U4CoPt3Sn2 (space group Amm2)
functional: r²SCAN+SOC
remark: doubtful: it includes the strain energy of another functional's geometry
enthalpy of mixing ΔH_mix from the P4/mbm end members U2Co2Sn and U2Pt2Sn: 11.66 meV atom⁻¹